Computed values

* In3BN4 (space group Cm): GFN1-xTB (tight binding) volume 14 Å³ per atom